First-principles data

According to hybrid DFT (HSE06), Ru substituting for Zr (8-fold site) in Zr3GeO8 (I-42m) (1 in 6) has a calculated gap between the highest occupied and lowest unoccupied levels of 2.410 eV.
At the DFT (LDA) level, Bi2Sb4S2Te7 (P3m1) shows a calculated gap between the highest occupied and lowest unoccupied levels of 0.100 eV.
At the DD-r2SCANH level, Zn on the Tl site in Tl2AlF5 (Cmcm) (on 1 of 8 sublattice sites) shows a calculated gap between the highest occupied and lowest unoccupied levels of 3.872 eV, a net spin magnetisation per cell of 1 μB and a largest atomic spin magnetic moment of 0.222 μB.
At the hybrid DFT (HSE06) level, a neutral P vacancy (site 2 of 4) in In3Al3P4Sb2 (P1) (24-atom cell) shows a calculated gap between the highest occupied and lowest unoccupied levels of 0.000 eV.
According to r2SCAN+rVV10, a neutral vacancy on the Sb sublattice (site 2 of 4) in Ge2Sb4STe7 (Cm) (supercell of 42 atoms) has a calculated gap between the highest occupied and lowest unoccupied levels of 0.000 eV.
At the hybrid DFT (HSE06) level, Ga on the Si site in CuInSiO4 (Imma) (on 1 of 6 sublattice sites) shows a calculated gap between the highest occupied and lowest unoccupied levels of 0.411 eV, a net spin magnetisation per cell of 1 μB and a largest atomic spin magnetic moment of 0.420 μB.
At the DFT (r2SCAN) level, P on the Se site (next to 4 Hg) in MgHg3Se2Te2 (Pmm2) (on 1 of 8 sublattice sites) shows a calculated gap between the highest occupied and lowest unoccupied levels of 0.000 eV.
According to r2SCAN+D3(BJ), Sn on the Sb site in Bi2Sb2S3 (R-3m) (on 1 of 8 sublattice sites) has a calculated gap between the highest occupied and lowest unoccupied levels of 0.000 eV.
According to DFT (PBEsol), neutral antisite Se on the Te sublattice in a sheet of Zr2Se3Te (supercell of 36 atoms) has a calculated gap between the highest occupied and lowest unoccupied levels of 0.000 eV and a calculated widest band gap in the vicinity of the Fermi level of 0.202 eV.
At the DFT (LDA) level, C on the N site (next to 3 Ga and 3 Y) in Y2Sc2GaN5 (R3m) (on 1 of 15 sublattice sites) shows a calculated gap between the highest occupied and lowest unoccupied levels of 0.000 eV.
At the AM05 level, In7P2As4Sb (P1) shows a calculated gap between the highest occupied and lowest unoccupied levels of 0.000 eV.
At the vdW-DF2 level, Nb on the Ta site in CuTa2O6 (Imm2) (on 1 of 8 sublattice sites) shows a calculated gap between the highest occupied and lowest unoccupied levels of 0.444 eV.
At the TM level, cubic SnTe (remark: doubtful: the cells may differ in a second way, such as a distortion that only some of them made, so their differences needn't come from the stated change) shows a calculated gap between the highest occupied and lowest unoccupied levels of 0.000 eV.
According to DFT (PBEsol), neutral antisite Sb on the As sublattice (site 2 of 3) in Ga8P2As3Sb3 (P3m1) (supercell of 48 atoms) has a calculated gap between the highest occupied and lowest unoccupied levels of 0.000 eV.
According to r2SCAN+rVV10, Al on the Ge site (site 7 of 7) in Ge7Si (Pm) (on 1 of 28 sublattice sites) has a calculated gap between the highest occupied and lowest unoccupied levels of 0.000 eV.
According to PBEsol+SOC, Ag on the Au site in HfAuN (R-3m) (on 1 of 8 sublattice sites) has a calculated gap between the highest occupied and lowest unoccupied levels of 0.000 eV.
At the r2SCAN+rVV10 level, a neutral Sn-on-Te antisite in SrSnSeTe (Pmm2) (32-atom cell) (remark: doubtful: the moment doesn't fit the electron count, so bands are partly filled on this k-mesh) shows a calculated gap between the highest occupied and lowest unoccupied levels of 0.000 eV.
According to GAM, Cl on the O site in α-PbO2 (Pbcn) (on 1 of 16 sublattice sites) has a calculated gap between the highest occupied and lowest unoccupied levels of 0.000 eV.
According to DD-r2SCANH, P on the O site (5-fold site) in Mg6ZrO8 (Fm-3m) (on 1 of 32 sublattice sites) has a calculated gap between the highest occupied and lowest unoccupied levels of 3.491 eV, a net spin magnetisation per cell of 1 μB and a largest atomic spin magnetic moment of 0.542 μB.
According to DFT (LDA), Se on the P site (site 1 of 2) in SrP (P-62m) (on 1 of 18 sublattice sites) has a calculated gap between the highest occupied and lowest unoccupied levels of 0.000 eV.
According to PBE0, a neutral vacancy on the H sublattice (site 2 of 2) in BaH4O2Br2 (C2/c) (supercell of 36 atoms) has a calculated gap between the highest occupied and lowest unoccupied levels of 3.329 eV, a net spin magnetisation per cell of 1 μB and a largest atomic spin magnetic moment of 0.506 μB.
At the DFT (LDA) level, CdIn2GeAs4 (I-42m) (remark: doubtful: the k-points may have missed a band edge, or a crossing of bands) shows a calculated gap between the highest occupied and lowest unoccupied levels of 0.119 eV.
At the DFT (PBEsol) level, a neutral Sn-on-Te antisite (site 1 of 3) in Sn4GeTe5 (C2/m) (30-atom cell) shows a calculated gap between the highest occupied and lowest unoccupied levels of 0.000 eV.
At the revPBE0 level, P on the Sn site in Sn2TiO4 (P42/mbc) (on 1 of 8 sublattice sites) shows a calculated gap between the highest occupied and lowest unoccupied levels of 0.000 eV.
According to HISS, neutral antisite P on the As sublattice (site 2 of 3) in In6N2PAs3 (P1) (supercell of 24 atoms) has a calculated gap between the highest occupied and lowest unoccupied levels of 0.174 eV.
According to hybrid DFT (HSE06), Ga5Al3N7P (P3m1) (remark: doubtful) has a calculated gap between the highest occupied and lowest unoccupied levels of 0.092 eV.
According to HSE12s, beta-BaV2P4O14 has a calculated gap between the highest occupied and lowest unoccupied levels of 4.310 eV and a largest atomic spin magnetic moment of 1.655 μB.
At the DFT (r2SCAN) level, Ge on the Ga site (site 1 of 3) in In3Ga3As2Sb4 (Pmm2) (on 1 of 6 sublattice sites) shows a calculated gap between the highest occupied and lowest unoccupied levels of 0.000 eV.
According to hybrid DFT (HSE06), Mg on the Ge site in pyrite-type GeN2 (25% Mg-doped) has a calculated gap between the highest occupied and lowest unoccupied levels of 0.000 eV and a largest atomic spin magnetic moment of 0.231 μB.
According to DFT (PBEsol), Cr on the vanadium site (site 1 of 2) in Cs2NaVF6 (R-3m) (on 1 of 4 sublattice sites) has a calculated gap between the highest occupied and lowest unoccupied levels of 0.000 eV.
At the hybrid DFT (HSE06) level, Co on the In site in chalcopyrite AgInS2 (I-42d) (on 1 of 8 sublattice sites) shows a calculated gap between the highest occupied and lowest unoccupied levels of 0.661 eV, a net spin magnetisation per cell of 4 μB and a largest atomic spin magnetic moment of 2.708 μB.
At the r2SCAN+D4 level, neutral antisite Te on the Zn sublattice (site 2 of 3) in Cd4Zn3S5Te2 (R3m) (supercell of 42 atoms) shows a calculated gap between the highest occupied and lowest unoccupied levels of 0.171 eV.